Calculated properties

CaVMnP2 [I-4m2] / r2SCAN meta-GGA / C11 129 GPa / C12 45.7 GPa / C13 35.2 GPa / C33 69.1 GPa / C44 17.8 GPa / C66 56.9 GPa
KCaBr3 [Pnma] / r2SCAN+rVV10 / C44 7.4 GPa / C55 13.4 GPa / C66 11.9 GPa
Li4MoO5 [P-1] / r2SCAN meta-GGA / C44 55.3 GPa / C55 64.9 GPa / C66 53.5 GPa / C14 -0.3 GPa / C15 9.4 GPa / C16 -1.6 GPa
Sc2PtCuGa4 [Amm2] / r2SCAN meta-GGA / C11 172 GPa / C12 105 GPa / C13 69.9 GPa / C22 215 GPa / C23 62.9 GPa / C33 223 GPa
AgPt2Se4 [Fd-3m] / r2SCAN meta-GGA / C11 91.9 GPa / C12 76.7 GPa / C44 25.4 GPa
CuMgZn2Se4 [I-42m] / r2SCAN meta-GGA / C11 70.2 GPa / C12 57.1 GPa / C13 55.0 GPa / C33 77.5 GPa / C44 25.0 GPa / C66 21.5 GPa
CrMn6GaN2 [P4/mmm] / r2SCAN meta-GGA / C11 247 GPa / C12 49.6 GPa / C13 64.4 GPa / C33 257 GPa / C44 72.3 GPa / C66 72.2 GPa
B2 CsCl / r2SCAN+rVV10 / C11 40.5 GPa / C12 11.6 GPa / C44 12.0 GPa; vs measured: C11 36.4 GPa (cesium chloride), C12 8.82 GPa (CsCl type, single crystal, 298 K), C44 8 GPa (single crystal, 293 K, ultrasonic)